AlSiCN (110) (Pmn21) by DFT-r2SCAN => surface energy γ 2.47 J/m²
Y2BC2 (211) (I4/mmm) by DFT-PBEsol => surface energy γ 1.54 J/m²
Na3AlNb2O6 (0001) (R-3m) by DFT-r2SCAN => surface energy γ 1.17 J/m²
LiMg2AlS4 (I-4), (112) surface by DFT-r2SCAN => surface energy γ 0.78 J/m²
AgZnPSe4 (101) (I-4) by r2SCAN+rVV10 (remark: perhaps lowered by a distortion) => surface energy γ 0.48 J/m²
Ca2GaAlO5 (110) (Ima2) by DFT-r2SCAN => surface energy γ 1.48 J/m²
LiBTe2 (101) (I-42d) by r2SCAN+rVV10 => surface energy γ 0.44 J/m²
ScAl4Ti5N10 (0001) (P3m1) by DFT-r2SCAN => surface energy γ 2.30 J/m²